DFT results

Calculations on ordered In$_{0.75}$Al$_{0.25}$N [R3m] (lattice parameters set to In$_{3}$GaN$_{4}$ values) with CHGNet 0.3.0 (machine-learned potential) yield a polycrystalline shear modulus in the Voigt-Reuss-Hill approximation of 26.65 GPa, an E$_{Hill}$ of 74.21 GPa, a second-order elastic constant C$_{11}$ of 152.4 GPa, a second-order elastic constant C$_{12}$ of 90.47 GPa, a second-order elastic constant C$_{13}$ of 87.74 GPa and a second-order elastic constant C$_{33}$ of 209.2 GPa.
With DFT (r2SCAN), we obtain for AuCa$_{2}$N [Fm$\bar{3}$m] (at 5 GPa) an average electron effective mass of 0.16 m₀.